First-principles data

free-standing (-111) slab of monoclinic (P21/c) Hf0.5Zr0.5O2 with 6 cation layers, Hf and Zr in alternate planes, bare, doped with 2 N for O and 1 O vacancy per 44 Å² cell, dopants in the second cation layer by one-shot HSE06 on r2SCAN+rVV10 orbitals and geometries (remark: not checked against measurements; includes a move of the O vacancy to the surface; the k-mesh can miss a band edge) -> E_vac − E_VBM at the surface closest to the dopants 6.91 eV, ionisation potential of the surface furthest from the dopants 7.48 eV, EEA at the dopant-side face 1.87 eV, EEA at the face opposite the dopant side 2.45 eV, calculated electronic band gap (counting any surface states) 5.03 eV
gas-phase reaction Ag(OEt) → Ag(OH) + C2H4 by ωB97M(2)//ωB97M-V (remark: not checked against measurements; the program warned about an electronic state) -> one-step activation enthalpy at 298 K 209.4 kJ/mol
Mo(NH)F4(ad) → Mo(NH)F3(ad) + F(ad) on β-Mo2N(001) (Mo/N-terminated) by rev-vdW-DF2 -> breaking Mo-F bond distance at the TS 3.33 Å, TS imaginary mode frequency with a frozen slab (absolute value) 62 cm^-1, net adsorbate charge at the transition state from Bader analysis -1.72 e, ZPE difference between transition state and initial state -0.04 eV
B-doped wurtzite AlN with B on 8.33% of cation sites, (0001) growth plane, -1% biaxial strain, disorder represented by a single quasi-random Al44B4N48 supercell by r2SCAN+rVV10 -> density 3.355 g/cm^3, ω_eff,⊥ of the polar phonons (⊥ c) 694 cm^-1, effective polar phonon frequency parallel to c 629 cm^-1
Ti-doped polar orthorhombic Hf0.5Zr0.5O2 (Pca2₁) with Ti on 6.25% of cation sites, (111) thin film, in-plane biaxial strain 0%, one Hf15Zr15Ti2O64 quasirandom supercell, homogeneous ferroelectric switching with the path passing through the tetragonal polymorph by DFT (r2SCAN) (remark: the same calculation in r2SCAN+rVV10 missed its lab check; real films switch at far lower fields) -> intrinsic Ec from the steepest slope of the path (forward) 11.1 MV/cm, intrinsic coercive field from the maximum slope of the switching path, backward 13.3 MV/cm
amorphous InGaZnO4, O atom (bonded to 1 Ga and 2 Zn; 3.93 Å from the defect) at an O vacancy (charge +2; the missing O was bonded to 3 In and 1 Ga; nearest metals Ga at 2.1 Å, In at 2.3 Å, In at 2.4 Å, In at 2.5 Å and Zn at 3.1 Å) by DFT (r2SCAN) (remark: such values missed their lab check; a learned potential made the glass; includes a lasting rearrangement of the glass) -> ¹⁷O C_Q -2.58 MHz, asymmetry ηQ of the quadrupole coupling tensor 0.88
gaseous CF2CO by PBE0-D3(BJ) -> C-O bond length 1.16 Å, C-C distance 1.31 Å, C-F bond length 1.32 Å
surface reaction RhI3* → RhI2* + I* on the Si-terminated MnP-type RhSi(011) surface (axes b < a < c) by optB88-vdW//rev-vdW-DF2 (remark: this method puts whole depositions too far uphill) -> reaction energy at infinite separation of the adsorbed species -0.45 eV
one Ti atom on free-standing monolayer 1H-WS2 with two neighbouring empty S columns by RPBE on r2SCAN+rVV10 geometries (remark: not checked against measurements; assumes that the spin changes freely; leaving the opening costs more) -> through-sheet diffusion barrier from where the atom lands 3.05 eV
OH-terminated 4H-SiC(0001) (one OH per surface Si atom), reaction Mo(CO)6 → Mo(CO)5* + CO, 0.98 nm² slab cell, gas phase at 10 Pa by transition-state theory on optB88-vdW//r2SCAN+rVV10 (remark: r2SCAN+rVV10 missed its lab check on sticking probabilities; on the hexagonally stacked one of this polytype's two terraces) -> Arrhenius activation energy of the reaction from the adsorbed state at 250 °C 1.42 eV, log10 of the rate constant from the adsorbed state in s⁻¹ at 250 °C -0.4, decadic logarithm of the reverse reaction rate constant, k in s⁻¹, at 250 °C 6.7, log10 of the reaction probability per surface collision at 250 °C -13.3
gas-phase reaction Zn(iPr)Cl → ZnHCl + propene by CCSD(T)//PBE0-D3(BJ) (remark: not checked against measurements) -> reaction enthalpy at 298 K 96.7 kJ/mol
gas-phase ion-pair dissociation e⁻ + AlFCl → AlF⁺ + Cl⁻ + e⁻ by PBE0-D3(BJ)//ωB97X-D3(BJ) (remark: not checked against measurements) -> Eth (thermochemical, 0 K) 9.07 eV
monoclinic ZrO2 in P2_1/c, La_{i} diffusion, path: the lowest for long-range travel along one line, charge +3 by DFT-PBEsol (remark: a rival form or path lies close; not checked against measurements) -> migration volume (positive if pressure raises the barrier) -4.0 Å^3, biaxial strain sensitivity of the activation energy for migration, (001) plane, tension positive 175 meV/%, strain derivative of the migration barrier for uniaxial stress along [100] (tensile strain positive) 56 meV/%
N on O's site in amorphous In-Ga oxide (In:Ga = 1:2), at an O site originally bonded to Ga at 1.90 Å, Ga at 1.90 Å, Ga at 1.97 Å, In at 2.54 Å by HISS (remark: a learned potential made the glass; not checked against measurements, and a related check on crystals missed; one site in one model) -> (1+/1-) CTL below the CBM 1.91 eV, (1+/1-) CTL above the VBM 2.09 eV
ZnSe in F-43m, slip by 1/2[1-10] on (111), shuffle-type slip, 2×10²⁰ e⁻/cm³ of free carriers by LDA on r2SCAN geometries (remark: not checked against measurements) -> unstable stacking-fault energy, also relaxed sideways 729 mJ/m²
the gas-phase dissociation Ru(chd)(CO)3 → Ru(chd)(CO)2 + CO, chd: 1,3-cyclohexadiene by B2GP-PLYP-D3(BJ)//ωB97X-D3(BJ) (remark: not checked against measurements) -> BDE(0 K) 1.82 eV
Br atom elimination from AsHBr2 upon gas-phase electron capture to leave the AsHBr⁻ anion by B2GP-PLYP-D3(BJ)//ωB97X-D3(BJ) (remark: not checked against measurements) -> Eth (thermochemical, 0 K) 1.02 eV
adsorbate-free m-HfO2(-111), etch step NF3(g) → F (on 1 Hf) + NF2 (on 1 Hf) (NF3 breaking its N-F bond), 1.31 nm² surface cell by transition-state theory on r2SCAN+rVV10 (remark: not checked against measurements) -> log10 of the gas-surface reaction rate per open site in s⁻¹ at 1 Torr and 25 °C, gas phase as the initial state 4.5, log10 of the gas-surface reaction rate per open site in s⁻¹ at 1 Torr and 250 °C, gas phase as the initial state 3.6, log10 of the gas-surface reaction rate per open site in s⁻¹ at 1 Torr and 600 °C, gas phase as the initial state 3.3, log10(k/s⁻¹) from the adsorbed state at 25 °C 8.2, log10(k/s⁻¹) from the adsorbed state at 250 °C 10.3, log10(k/s⁻¹) from the adsorbed state at 600 °C 11.5
Si(001)-2x1:Cl, reaction GeH2(g) + Cl* → GeH2Cl* (insertion in a surface bond) at a surface Si atom, 2.36 nm² surface cell by rev-vdW-DF2//r2SCAN+rVV10 (remark: not checked against measurements) -> activation barrier relative to the adsorbed state 0.05 eV, TS energy vs. separated reactants -0.36 eV, reverse barrier 1.23 eV, overall activation energy, largest rise from any state to a later one 0.05 eV
rhombohedral Bi2Te3, As incorporated on the Te sublattice, 6c lattice site, coordination shell of 3 Bi and 2 Te, mean distance 3.36 Å, best-case growth for forming this defect, arsenic chemical potential at 0 eV and tellurium at -0.39 eV with respect to their elemental values by r2SCAN+rVV10 with HSE06 band edges + a hydrogenic model with r2SCAN's band mass (remark: not checked against measurements) -> ΔEf(q = 0) with the Fermi energy at the VBM 0.81 eV
m-phase HfO2 (P21/c) containing scandium at 6.25% and niobium at 6.25% of all cations, stress-free, Hf28Sc2Nb2O64 SQS supercell, one configuration by r2SCAN+rVV10 (remark: not checked against measurements) -> shortest cell edge in the pseudocubic setting 5.078 Å, middle pseudocubic lattice parameter 5.174 Å, longest edge of the pseudocubic cell 5.250 Å
gaseous Rh(NMe2)2, name: bis(dimethylamido)rhodium by ωB97M-V//ωB97X-D3(BJ) (remark: a ground state's spin is unsure; spin-contaminated) -> energy change on structural relaxation of the cation after vertical ionization -0.20 eV, ΔE for anion relaxation from the neutral equilibrium structure -0.01 eV
a-HfO2/a-InGaZnO4 interface with a nearby oxygen vacancy, mixed Ga/In/Zn coordination (1/1/1), 6.5 Å inside a-InGaZnO4 from interface 2 by DFT (r2SCAN) (remark: one site in one model; a nearby site is lower; a lower state of another sort isn't counted; a lower structure may be missing; the same calculation in HSE06 missed its lab check) -> disproportionation energy U_eff for 2 D^q → D^(q+1) + D^(q−1), q = +1 -0.84 eV
AlCl3 adsorbed at a hydroxylated wurtzite ZnO(0001) surface bearing 5.6 OH in bridging sites per nm², intact molecule, surface coverage 0.92 nm^-2 by RPBE-D3//r2SCAN+rVV10 (remark: not checked against measurements; partly dissociated, with a bond stretched by over 18%; the slab has an unscreened polarization field; at best metastable, as a reacted form is lower in r2SCAN+rVV10; a bond of the surface opens) -> adsorption energy relative to ½ Al2Cl6 -2.93 eV
zinc-blende AlP in F-43m, W on Al's site by hybrid DFT (HSE06) (remark: a charge may not be stable) -> maximum stable charge state, q_max 2 e, lowest charge state that is stable -1 e
silanol-terminated SiO2 (α-cristobalite, (101) face) with 4.9 single ≡Si–OH sites per nm², C atom (in C8H12Ir; bonded to 2 H and 2 C; one of 4 alike) of the adsorbed product of the step O-H* + Ir(EtCp)(cod) → O-Ir(cod)* + EtCpH (cod = 1,5-cyclooctadiene), θ = 0.61 nm⁻² by PBEsol ΔSCF on r2SCAN+rVV10 geometries (remark: not checked against measurements; the product may have lower forms) -> core-level C 1s binding-energy shift (relative to C bonded to 2 H and 2 C in gaseous Ir(EtCp)(cod), 1.50 and 1.52 Å from its heavy neighbours) -0.46 eV
reaction Ir(CH2CHCH2)3(g) + 51/2 H2O2(g) → Ir(s) + 9 CO2(g) + 33 H2O(g) by RPBE//rev-vdW-DF2 (remark: this method missed its lab check, putting depositions too far uphill) -> reaction energy (electronic) -82.62 eV, Gibbs free energy of reaction at 200 °C and 1 bar partial pressure of each gas -93.10 eV, Gibbs free energy of reaction at 300 °C and 1 bar partial pressure of each gas -95.18 eV, Gibbs free energy of reaction at 400 °C and 1 bar partial pressure of each gas -97.21 eV
gas-phase reaction GeCl2(NH2)2 → GeCl(NH2)2 + Cl by PBE0-D3(BJ) -> d_reactant(Ge-Cl), leaving ligand 2.148 Å, sum of Wiberg-Mayer bond orders to the leaving ligand 0.83, relaxed force constant of the bond that breaks 240 N/m, Bader charge of the leaving ligand in the reactant -0.57 e, electronic dissociation energy to frozen fragments 409 kJ/mol
amorphous InGaZnO_x (In/Ga/Zn molar ratio 1/1/4), O atom (bonded to 3 In and 1 Zn; 2.88 Å from the defect) at interstitial H (charge -1; as H on metal; nearest metals In at 1.8 Å, In at 2.0 Å, Zn at 3.0 Å, Zn at 3.0 Å and Zn at 3.2 Å) by HSE06 on r2SCAN geometries (remark: such values missed their lab check; a learned potential made the glass; usually not the lowest form at this charge; includes a lasting rearrangement of the glass) -> ¹⁷O C_Q 2.46 MHz
H2O2 + SiH(GeH3)(SiH3)2 → H2O + Si(OH)(GeH3)(SiH3)2 (in water), 1 molar in pure water, molecules treated as undissociated, explicit solvent omitted by ωB97M-V/SMD//B3LYP-D4 (remark: checked against only a few measurements) -> reaction free energy at 25 °C -393.1 kJ/mol, ΔE_elec of reaction -409.6 kJ/mol
organosilicate glass (SiCOH) with CH2 as a quarter of its bridges (modelled as Si32C16O48H32), reaction Si-C + H2 → Si-H + H-C of one molecule with one Si-C bond, at one 1.87 Å bond picked for a low product, with the attacked Si bonded to 2 O and 2 C, and the leaving C to 2 H and 2 Si at angles of 107°, 111° and 116° to the bond by r2SCAN+rVV10 (remark: this method missed its lab check on reaction energies; the glass is a bond-switching model) -> E(product) − E(empty glass) − E(free molecule) -0.14 eV
anatase TiO2 in I41/amd, Pt on Ti's site by DD-RSH-CAM -> dNN(Pt–O) at q = +4 1.91 Å, Δr(Pt) from the lattice site, q = +4 0.06 Å, dNN(Pt–O) at q = +3 1.90 Å, Δr(Pt) from the lattice site, q = +3 0.05 Å, dNN(Pt–O) at q = +2 1.91 Å, Δr(Pt) from the lattice site, q = +2 0.07 Å